{"compound": "rhombohedral In2CO", "space_group": "R-3m", "method": "WC", "average DOS within approximately ±0.2 eV of the Fermi level [states/eV per atom]": 0.144}
{"compound": "L11-ordered AuCu", "method": "r2SCAN+D3(BJ)-ATM", "average DOS within approximately ±0.2 eV of the Fermi level [states/eV per atom]": 0.290, "average Fermi velocity [10⁵ m/s]": 11.73, "relative total energy (I41/amd phase taken as zero) [meV per atom]": 63.06}
{"compound": "HgZnTe2", "space_group": "Pmc21", "method": "DFT-PBEsol", "lowest optical phonon frequency at Γ (imaginary shown as negative) [cm^-1]": 20.29, "lattice thermal conductivity (κxx + κyy + κzz)/3 at 300 K [W m-1 K-1]": 1.893, "average κL at 300 K (isotopically pure) [W m-1 K-1]": 1.905}
{"compound": "orthorhombic ZrV2Mo3", "space_group": "Cmmm", "method": "DFT-PBEsol", "calculated E_gap [eV]": 0.0}
{"compound": "L12 TiCo3", "system": "+1.5% equibiaxial strain in (001)", "method": "MACE-MPA-0 (machine-learned potential)", "lowest optical phonon frequency at Γ (imaginary shown as negative) [cm^-1]": 151.0}
{"compound": "tetragonal GdFe2Si2", "space_group": "I4/mmm", "method": "PBEsol+SOC", "magnetic moment [μ_B/atom]": 1.4}
{"compound": "monoclinic Cu5Sn", "space_group": "C2", "method": "DFT-r2SCAN", "mass density [g/cm³]": 9.194, "average distance from each atom to its closest neighbor [Å]": 2.596, "lattice parameter a [Å]": 7.992, "b-axis length [Å]": 4.588, "c-axis lattice parameter [Å]": 5.079, "interaxial angle β in the conventional cell [deg]": 122.2}
{"compound": "cubic niobium monocarbide", "method": "HISS", "calculated E_gap [eV]": 0.0, "observed": "band gap = 0 eV (NaCl type, a metal, no gap)"}